DFT results

| Compound | Symmetry | Case | Theory | Remark | Result |
|---|---|---|---|---|---|
| quartz (silica) | P3221 | hydrogen–magnesium complex (H_i–Mg_Si), spin-polarized, total moment 0 μB at charge state +1 and 1 μB at charge state 0, not the lowest-energy structure but a metastable one at charge state 0 | DD-r2SCAN | it has rearranged away from the named sites; a lower electronic state was found; one vibration describes it poorly; such values missed their lab check | Huang–Rhys factor in charge state +1, starting from the geometry of charge state 0 77; effective vibrational energy ħΩ of the charge +1 state along the +1/0 configuration coordinate 51 meV; Huang–Rhys factor in charge state 0, starting from the geometry of charge state +1 360; effective vibrational energy ħΩ of the charge 0 state along the +1/0 configuration coordinate 15 meV; emission FWHM at 0 K for electron capture in charge state +1 1.07 eV |
| monoclinic HfO2 | P21/c | P on O's site, on the O site with 4 Hf neighbours at a mean 2.20 Å, net spin 0 μB at charge +5 and 1 μB at charge +4, in a metastable form at charge +5 | DD-r2SCAN | it has rearranged away from the named sites; one charge is never the lowest (negative U); an unsure charge correction; one vibration describes it poorly; such values missed their lab check | Huang–Rhys factor in charge state +5, starting from the geometry of charge state +4 33; effective vibrational energy ħΩ of the charge +5 state along the +5/+4 configuration coordinate 63 meV; Huang–Rhys factor in charge state +4, starting from the geometry of charge state +5 76; effective vibrational energy ħΩ of the charge +4 state along the +5/+4 configuration coordinate 31 meV; emission FWHM at 0 K for electron capture in charge state +5 0.39 eV |